Simulation summary

We ran r2SCAN on cubic cobalt disilicide (CoSi2) [Fm-3m, no. 225] (fluorite-type structure, in compression along [110], other stresses relaxed) (remark: not checked against measurements; approximate; only a few wavevectors were tested) and found that its true stress at the onset of the first instability (soft phonon mode) is 8.28 GPa and its nominal compressive strain at the onset of instability is 5.7 %.

When cubic nickel monoaluminide (NiAl) [Pm-3m, no. 221] (in uniaxial strain normal to (100), lateral lattice held) is calculated with r2SCAN (remark: not checked against measurements; run without spin, though a magnetic state lies lower at the highest stress; approximate; only a few wavevectors were tested), the true stress at the onset of the first instability (soft phonon mode) is 24.5 GPa and the tensile engineering strain at first instability is 19.5 %.